a rearranged form of bare monoclinic HfO2(001), after replacing 0.9 O per nm² by 2 Cl each, 1.05 nm² cell by r2SCAN+rVV10 => mean net atomic charge (Bader) before modification, surface Hf that gains 1 added Cl neighbours 2.66 e, final-state mean Bader charge of surface hafnium bonded to 1 added Cl 2.64 e, ⟨d(Hf–O)⟩ of the intact back bonds before modification for surface Hf bonded to 1 of the added Cl atoms 2.088 angstrom, average backbond length to O after the modification for surface Hf bound to 1 of the added Cl (intact backbonds only) 2.074 angstrom